{"formula": "MnNb2S6", "sg": "No. 12", "case": "for T = 300 K", "xc": "r2SCAN+rVV10", "median v_g of heat-carrying phonons along the κ_max direction [km s⁻¹]": 2.8, "median lifetime of the phonons responsible for heat conduction along the easiest heat-flow direction [ps]": 16}
{"formula": "CaB2S4", "sg": "No. 66", "case": "for T = 600 K", "xc": "DFT-r2SCAN", "κ-weighted median phonon group velocity for transport along the least conductive direction [km s⁻¹]": 2.4, "median phonon lifetime (heat-carrying modes, minimum-κ direction) [ps]": 3.9}
{"formula": "Bi2Se2S", "sg": "No. 160", "case": "for T = 300 K", "xc": "r2SCAN+rVV10", "κ-weighted median phonon group velocity for transport along the least conductive direction [km s⁻¹]": 1.1, "median phonon lifetime (heat-carrying modes, minimum-κ direction) [ps]": 95}
{"formula": "Ba2YScS5", "sg": "Cmc21", "case": "at 300 K", "xc": "r2SCAN+rVV10", "κ-weighted median phonon group velocity for transport along the least conductive direction [km s⁻¹]": 1.8, "median phonon lifetime (heat-carrying modes, minimum-κ direction) [ps]": 15}
{"formula": "WMo3Se8", "sg": "No. 187", "case": "for T = 600 K", "xc": "r2SCAN+rVV10", "κ-weighted median phonon group velocity for transport along the least conductive direction [km s⁻¹]": 1.4, "median phonon lifetime (heat-carrying modes, minimum-κ direction) [ps]": 69}
{"formula": "Sc3In3HfSe8", "sg": "No. 166", "case": "for T = 300 K", "xc": "r2SCAN+rVV10", "κ-weighted median phonon group velocity for transport along the least conductive direction [km s⁻¹]": 1.2, "median phonon lifetime (heat-carrying modes, minimum-κ direction) [ps]": 8.2}
{"formula": "cupric sulfate", "sg": "No. 15", "case": "for T = 600 K", "xc": "DFT-r2SCAN", "median v_g of heat-carrying phonons along the κ_max direction [km s⁻¹]": 2.6, "median lifetime of the phonons responsible for heat conduction along the easiest heat-flow direction [ps]": 4.4}
{"formula": "BaCrSe2F", "sg": "No. 11", "case": "for T = 600 K", "xc": "DFT-r2SCAN", "median v_g of heat-carrying phonons along the κ_max direction [km s⁻¹]": 1.7, "median lifetime of the phonons responsible for heat conduction along the easiest heat-flow direction [ps]": 2.2}